Crystal	System	Theory	Remark	Nuclear quadrupole coupling constant C_Q of ⁷¹Ga [MHz]
low-density a-InGaZnO4 model with ρ = 5.24 g·cm⁻³	Ga atom (bonded to 4 O; 3.15 Å from the defect) at interstitial H (charge -1; as H on metal; nearest metals Ga at 1.6 Å, Ga at 2.5 Å, In at 2.7 Å, Ga at 3.2 Å and Ga at 3.8 Å)	LAK on r²SCAN geometries	such values missed their lab check; a learned potential made the glass; usually not the lowest form at this charge	-14.4